Computed values

We ran r2SCAN on B4TeO8 [No. 15] and found that its nearest-neighbour bond length d(B–O) is 1.41 Å and its nearest-neighbour bond length d(Te–O) is 1.95 Å.
We ran r2SCAN on silver indium sulfide [No. 160] and found that its nearest-neighbour bond length d(Ag–S) is 2.42 Å and its nearest-neighbour bond length d(In–S) is 2.58 Å.
We ran r2SCAN on Ca3AgAl3Sn2 [No. 189] and found that its nearest-neighbour bond length d(Ag–Al) is 2.82 Å, its nearest-neighbour bond length d(Al–Sn) is 2.90 Å and its nearest-neighbour bond length d(Ca–Ag) is 3.05 Å.
When YbCu2 [No. 74] is calculated with r2SCAN, the nearest-neighbour spacing d(Cu–Cu) is 2.46 Å and the nearest-neighbour bond length d(Yb–Cu) is 2.92 Å.
We ran r2SCAN on Hf2CoNi9 [No. 123] and found that its nearest-neighbour bond length d(Co–Ni) is 2.46 Å, its nearest-neighbour spacing d(Ni–Ni) is 2.46 Å and its nearest-neighbour bond length d(Hf–Ni) is 2.58 Å.
We ran r2SCAN on ZrAuAl2 [No. 123] and found that its nearest-neighbour bond length d(Au–Al) is 2.89 Å and its nearest-neighbour bond length d(Zr–Al) is 2.89 Å.
We ran r2SCAN on CeThS4 [No. 123] and found that its nearest-neighbour bond length d(Ce–S) is 2.86 Å and its nearest-neighbour bond length d(Th–S) is 2.88 Å.
We ran r2SCAN+rVV10 on C14H11IN2S [No. 2] and found that its nearest-neighbour bond length d(C–H) is 1.08 Å, its nearest-neighbour bond length d(C–N) is 1.33 Å, its nearest-neighbour spacing d(C–C) is 1.36 Å, its nearest-neighbour bond length d(C–S) is 1.73 Å and its nearest-neighbour bond length d(C–I) is 2.09 Å.
When LaRh6P4 [No. 187] is calculated with r2SCAN, the nearest-neighbour bond length d(Rh–P) is 2.37 Å and the nearest-neighbour bond length d(La–P) is 3.00 Å.
We ran r2SCAN on SrMn6As4 [No. 187] and found that its nearest-neighbour bond length d(Mn–As) is 2.54 Å and its nearest-neighbour bond length d(Sr–As) is 3.09 Å.
We ran r2SCAN on Sc2ZrGa4 [No. 139] and found that its nearest-neighbour spacing d(Ga–Ga) is 2.57 Å, its nearest-neighbour bond length d(Sc–Ga) is 2.82 Å and its nearest-neighbour bond length d(Zr–Ga) is 2.87 Å.
We ran r2SCAN on CsLiUF8 [No. 82] and found that its nearest-neighbour bond length d(Li–F) is 1.92 Å, its nearest-neighbour bond length d(U–F) is 2.10 Å and its nearest-neighbour bond length d(Cs–F) is 2.94 Å.
When PrGeSi [No. 74] is calculated with r2SCAN, the nearest-neighbour spacing d(Si–Si) is 2.38 Å, the nearest-neighbour bond length d(Ge–Si) is 2.50 Å and the nearest-neighbour bond length d(Pr–Ge) is 3.20 Å.
We ran r2SCAN+U on RbNa2CeF6 [No. 146] and found that its nearest-neighbour bond length d(Na–F) is 2.23 Å, its nearest-neighbour bond length d(Ce–F) is 2.32 Å and its nearest-neighbour bond length d(Rb–F) is 2.73 Å.
We ran r2SCAN on NbRuPt2 [P4/mmm] and found that its nearest-neighbour bond length d(Nb–Ru) is 2.73 Å and its nearest-neighbour spacing d(Pt–Pt) is 2.73 Å.
We ran r2SCAN on CuScTeO6 [No. 102] and found that its nearest-neighbour bond length d(Te–O) is 1.93 Å, its nearest-neighbour bond length d(Cu–O) is 2.00 Å and its nearest-neighbour bond length d(Sc–O) is 2.05 Å.
We ran r2SCAN on YSc2Al9 [No. 123] and found that its nearest-neighbour spacing d(Al–Al) is 2.89 Å, its nearest-neighbour bond length d(Sc–Al) is 2.89 Å and its nearest-neighbour bond length d(Y–Al) is 2.93 Å.
We ran r2SCAN on LaMgCu2Zn [I-4m2] and found that its nearest-neighbour spacing d(Cu–Cu) is 2.52 Å, its nearest-neighbour bond length d(Cu–Zn) is 2.65 Å, its nearest-neighbour bond length d(Mg–Cu) is 2.65 Å and its nearest-neighbour bond length d(La–Cu) is 3.12 Å.
When Cu2MnSnTe3S [No. 8] is calculated with r2SCAN+rVV10, the nearest-neighbour bond length d(Cu–S) is 2.27 Å, the nearest-neighbour bond length d(Mn–S) is 2.40 Å, the nearest-neighbour bond length d(Sn–S) is 2.51 Å and the nearest-neighbour bond length d(Cu–Te) is 2.57 Å.
We ran r2SCAN on LaIn2S4 [Cmcm] and found that its nearest-neighbour bond length d(In–S) is 2.61 Å and its nearest-neighbour bond length d(La–S) is 2.89 Å.
When Rh2CrIn [No. 225] is calculated with r2SCAN, the nearest-neighbour bond length d(Rh–Cr) is 2.70 Å and the nearest-neighbour bond length d(Rh–In) is 2.70 Å.
When K2Cu2VTe4 [No. 21] is calculated with r2SCAN+rVV10, the nearest-neighbour bond length d(V–Te) is 2.58 Å, the nearest-neighbour bond length d(Cu–Te) is 2.59 Å and the nearest-neighbour bond length d(K–Te) is 3.64 Å.
When CsRb2KBr4 [No. 10] is calculated with r2SCAN+rVV10, the nearest-neighbour bond length d(Rb–Br) is 3.37 Å, the nearest-neighbour bond length d(K–Br) is 3.38 Å and the nearest-neighbour bond length d(Cs–Br) is 3.51 Å.
We ran r2SCAN+rVV10 on K3Y2AcSe6 [No. 12] and found that its nearest-neighbour bond length d(Y–Se) is 2.90 Å, its nearest-neighbour bond length d(Ac–Se) is 3.08 Å and its nearest-neighbour bond length d(K–Se) is 3.21 Å.
We ran r2SCAN on Ti4GaAl [P4/mmm] and found that its nearest-neighbour bond length d(Ti–Ga) is 2.74 Å, its nearest-neighbour spacing d(Ti–Ti) is 2.78 Å and its nearest-neighbour bond length d(Ti–Al) is 2.79 Å.
We ran r2SCAN on DyNiGa4 [No. 63] and found that its nearest-neighbour bond length d(Ni–Ga) is 2.32 Å, its nearest-neighbour spacing d(Ga–Ga) is 2.58 Å and its nearest-neighbour bond length d(Dy–Ga) is 2.88 Å.
When Au4Zn3 [R-3] is calculated with r2SCAN, the nearest-neighbour bond length d(Au–Zn) is 2.69 Å and the nearest-neighbour spacing d(Au–Au) is 2.75 Å.
We ran r2SCAN on Ca10AlTi8NbSi10O50 [No. 2] and found that its nearest-neighbour bond length d(Si–O) is 1.62 Å, its nearest-neighbour bond length d(Al–O) is 1.83 Å, its nearest-neighbour bond length d(Ti–O) is 1.85 Å, its nearest-neighbour bond length d(Nb–O) is 1.89 Å and its nearest-neighbour bond length d(Ca–O) is 2.26 Å.
When AuSe4S2Br2 [No. 2] is calculated with r2SCAN+rVV10, the nearest-neighbour bond length d(Se–S) is 2.20 Å, the nearest-neighbour bond length d(Au–Se) is 2.53 Å and the nearest-neighbour bond length d(Au–Br) is 2.62 Å.
When Sr2Pd4Ga3Ge [No. 115] is calculated with r2SCAN, the nearest-neighbour bond length d(Pd–Ga) is 2.53 Å, the nearest-neighbour bond length d(Pd–Ge) is 2.56 Å and the nearest-neighbour bond length d(Sr–Pd) is 3.34 Å.
We ran r2SCAN on TaFe2 [No. 227] and found that its nearest-neighbour spacing d(Fe–Fe) is 2.42 Å and its nearest-neighbour bond length d(Ta–Fe) is 2.84 Å.
We ran r2SCAN+rVV10 on BaCuS3 [No. 4] and found that its nearest-neighbour spacing d(S–S) is 2.07 Å, its nearest-neighbour bond length d(Cu–S) is 2.24 Å and its nearest-neighbour bond length d(Ba–S) is 3.14 Å.